Calculated properties

| compound | space group | system | functional | remark | net moment [μB/atom] | observed |
|---|---|---|---|---|---|---|
| BiMn2O6Sc | R3, No. 146 | -2.4% biaxial strain in the (0001) plane, other dimensions held | HSE06 | - | 0.80 | - |
| PrZn5 | P6/mmm, No. 191 | - | PBE | - | 0.40 | - |
| VSnSe4 | - | sheet, +1.6% biaxial strain in its plane | PBE | doubtful | 0.13 | - |
| PtS4V | P2/m, No. 10 | - | PBE+D3(BJ) | - | 0.18 | - |
| CuFeP | P-62m, No. 189 | at 4 GPa | PBE | - | 0.61 | - |
| Hf2ZrVO8 | Cmmm | - | r2SCAN | - | 0.08 | - |
| Ni3Pt | Pm-3m, No. 221 | on the lattice of Ni3Fe | r2SCAN | doubtful | 0.65 | unstrained Ni3Pt (Cu3Au type (L1_2), ordered, Pm-3m): saturation moment per atom = 0.38 μB (annealed, ordered; extrapolated to 0 K) |
| NaCl-type ErSb | - | -1% biaxial strain in the (111) plane | RPBE | - | 1.36 | - |